* an O vacancy near the interface of amorphous SiO2 on amorphous InGaZnO4 (model 2), 5.7 Å into the amorphous SiO2 from interface 2, at a site bonded to 2 Si: HISS (remark: one site in one model; a metastable level in HSE06; a lower state of another sort isn't counted; not converged with the cell's size; the same calculation in HSE06 missed its lab check) +2/+1 trap level above the valence band edge of amorphous InGaZnO4 3.35 eV
* O vacancy whose neighbors include 2 N in place of 2 O, near the interface of a-Al2O3 on a-InGaZnO4, within non-crystalline Al2O3, 0.4 Å from interface no. 2: HSE06 (remark: one site in one model; a metastable level; involves a charge at which two N have bonded as N2 or its anion; a nearby site is lower; a lower state of another sort isn't counted; includes a wider rearrangement of the stack; an unsure charge correction; this method missed its lab check) +5/+4 trap level above the valence band edge of amorphous InGaZnO4 2.22 eV